Calculations on GeSc2Se2Te2 (Imm2) (at 4 GPa) with GGA-PBE yield a volume per atom of 24.9 Å3/atom.

Experimentally, Al4SrO7 (C2/c) has an optical gap of 5.11 eV (powder, doped with 15% Dy3+, combustion synthesis, UV absorption). With rSCAN, we obtain for Al4SrO7 (C2/c, no. 15) a calculated minimum direct band gap of 4.471 eV.

With GFN1-xTB (tight binding), we obtain for a free-standing 2D crystal of MoSe2 (under an in-plane biaxial strain of +2%) an E_strained − E_unstrained of 7.497 meV/atom and a mean in-plane stress (σxx + σyy)/2 (negative in compression) of 1.775 N/m.

Calculations on Zn5MgO6 (P-3m1, no. 164) (uniaxial ε_[11-20] = -3%, ε⊥ = 0) with GGA-PBE yield a CBM effective mass of 0.21 m_0.

With GGA-PBE, we obtain for orthorhombic PtSi (Pnma, no. 62) (under biaxial strain of +2% in the (001) plane) a largest Si–ligand distance in the first coordination shell of 2.940 Å and a relative change in the (001) interplanar spacing of -1.777 %.

Calculations on FeNaK2F6 double perovskite (at the lattice parameters of Rb2NaFeF6) with MACE-MPA-0 (machine-learned potential) (remark: without LO-TO splitting) yield a highest-frequency Γ mode without LO–TO splitting of 478 cm^-1.

With GGA-PBE, we obtain for Ga4Mn (Im-3m, no. 229) (+2.4% equibiaxial strain in (001), other strain components zero) (remark: doubtful) a DOS near EF (about ±0.4 eV) of 0.301 states/eV per atom.

Calculations on VNbTaN3 (P3m1, no. 156) with RPBE yield a DOS near EF (about ±0.4 eV) of 0.143 states/eV per atom.

Calculations on Si4Ge3Sn (Pm, no. 6) with GGA-PBE yield a volume per atom of 23.2 Å3/atom.

With HSE, we obtain for Sn2TiS6 (P-3m1, no. 164) (under an applied pressure of 3 GPa) a calculated minimum direct band gap of 1.205 eV.

With r²SCAN, we obtain for baddeleyite-type TaNO (uniaxial strain ∥ [001]: -2.4%) a largest Ta–ligand distance in the first coordination shell of 2.150 Å and a mean transverse normal strain of 0.568 %.

Calculations on CdBa2HgO4 (P4/mmm, no. 123) with MACE-MPA-0 (machine-learned potential) yield a volume per atom of 21.4 Å3/atom.

With GGA-PBE, we obtain for NiTiSi (F-43m, no. 216) (uniaxial strain ∥ [111]: -0.8%) (remark: doubtful) a static dielectric constant ε0 of 28.0.

With MACE-MPA-0 (machine-learned potential), we obtain for VBa2SbO6 (P4/mmm, no. 123) a volume per atom of 14.0 Å3/atom.

Calculations on Ni2PtCo2 (R3m, no. 160) (+2.4% equibiaxial strain in (0001), other strain components zero) with GGA-PBEsol yield an average nearest-neighbor distance of 2.489 Å, a minimum distance from Pt to its nearest neighbors of 2.624 Å and a largest Pt–ligand distance in the first coordination shell of 2.674 Å.

With GGA-PBEsol, we obtain for ZnSnSSe (P3m1) a harmonic mean of the directional hole effective masses of 0.287 m_0, an isotropic shear modulus μ (Hill approximation) of 15.19 GPa, an E_Hill of 37.86 GPa, a second-order elastic constant C11 of 86.24 GPa and a second-order elastic constant C12 of 27.38 GPa.

With PET-OMat-S (machine-learned potential), we obtain for V3MoO6 (R3) (+0.8% biaxial strain in the (0001) plane) a volume per atom of 11.3 Å3/atom.

Calculations on TaPV2O10 (P4, no. 75) with SevenNet-l3i5 (machine-learned potential) (remark: without LO-TO splitting) yield a highest-frequency Γ mode without LO–TO splitting of 1153 cm^-1.

With r²SCAN, we obtain for HgZn3Se2Te2 (Pmm2) (-1% biaxial strain in the (001) plane) a largest Hg–ligand distance in the first coordination shell of 2.795 Å and a relative change in the (001) interplanar spacing of 1.195 %.

With GGA-PBEsol, we obtain for wurtzite CdSe (P63mc) (+0.8% biaxial strain in the (11-20) plane) (remark: without LO-TO splitting) a highest-frequency Γ mode without LO–TO splitting of 182 cm^-1.

With GGA-PBEsol, we obtain for CuPt-ordered GaInSb2 a ρ_calc of 5.624 g/cm^3 and an average nearest-neighbor distance of 2.694 Å.

Calculations on B1 HfN (under biaxial strain of +0.75% in the (001) plane) with MACE-MPA-0 (machine-learned potential) (remark: without LO-TO splitting) yield a highest-frequency Γ mode without LO–TO splitting of 399 cm^-1.

With rSCAN, we obtain for Mn3Fe5 (Im-3m) (remark: doubtful: it includes the strain energy of another functional's geometry) an enthalpy of formation of 0.25 eV per atom.

Calculations on Sn2Ag2Ni3Au (Pmm2, no. 25) with GGA-PBE yield a DOS near EF (about ±0.2 eV) of 0.553 states/eV per atom.

With MACE-MPA-0 (machine-learned potential), we obtain for Pb2Si (Imm2) (-1.5% uniaxial strain along [100]) an E_strained − E_unstrained of 0.562 meV/atom and an axial stress under uniaxial loading (tensile positive) of -0.348 GPa.

With PBE+D3(BJ), we obtain for Cd2AsI (P3m1) an a-axis length of 4.502 Å, a cell parameter along the c axis of 7.561 Å, a ρ_calc of 5.338 g/cm^3, an average nearest-neighbor distance of 2.683 Å, a minimum distance from I to its nearest neighbors of 3.027 Å and a largest I–ligand distance in the first coordination shell of 3.027 Å.

With GGA-PBEsol, we obtain for Zr3Pb2CaO9 (P4mm, no. 99) (under biaxial strain of -1.5% in the (001) plane) an E_strained − E_unstrained of 3.841 meV/atom and an average of the two in-plane principal stresses (tension taken as positive) of -2.708 GPa.

With DFT-LDA, we obtain for cubic perovskite TiSrO3 (+1.6% equibiaxial strain in (001), other strain components zero) an E_strained − E_unstrained of 8.073 meV/atom and an average of the two in-plane principal stresses (tension taken as positive) of 7.161 GPa.

Calculations on WTaTiSi6 (P2, no. 3) with SevenNet-l3i5 (machine-learned potential) yield a volume per atom of 14.1 Å3/atom.

Calculations on B1 MgS (under biaxial strain of +1.5% in the (111) plane) with HSE06@PBE yield a calculated minimum direct band gap of 4.631 eV.

Calculations on GaAl6P7 (R3m) (+2% uniaxial strain along [1-100]) with GGA-PBEsol yield an E_strained − E_unstrained of 3.134 meV/atom and an axial stress under uniaxial loading (tensile positive) of 2.499 GPa.

With GGA-PBEsol, we obtain for Zr2PbBaO6 (P4/mmm, no. 123) a ρ_calc of 7.201 g/cm^3, an average nearest-neighbor distance of 2.245 Å, an a-axis length of 4.158 Å, a cell parameter along the c axis of 8.310 Å and an average distance from the Zr site to its 6 nearest neighbors of 2.078 Å.